Simulation summary

Ru₂VSi [Fm3̄m, #225] | Meep, on r²SCAN | wire-grid PER at 365 nm: 46.6 dB | TM transmittance of the wire-grid polarizer at 365 nm: 60 %
TiSnO4 [Cmmm] | HSE06 hybrid DFT | birefringence at 193 nm from the HSE06 band structure: 0.227 | 193 nm refractive index calculated with the HSE06 hybrid functional: 2.16
Cu₂CdGeSe₃S [Cm, #8] | r²SCAN+rVV10 | atomic volume: 21.9 Å³ per atom
Na₂Bi₄O₇ [C2/c, #15] | HSE06 hybrid DFT | calculated Eg: 3.79 eV
MgHfO3 [R3c] | HSE06 hybrid DFT | electronic dielectric constant: 3.67 | frequency of the softest optical mode at the Brillouin-zone center: 160 cm-1 | highest Γ-point phonon frequency including LO–TO splitting: 767 cm-1
Zn3MnS4 [P3m1] | r2SCAN meta-GGA | compression modulus: 73 GPa
Sr₂BN₂Br [R3̄m, #166] | HSE06 hybrid DFT (remark: with a line 86% as strong at 53 cm⁻¹) | wavenumber of the most intense Raman band calculated with HSE06: 299 cm-1
Ba₂Mo₃O₁₀ [C2/m, #12] | r²SCANh | magnetic moment: 0.00 μB per atom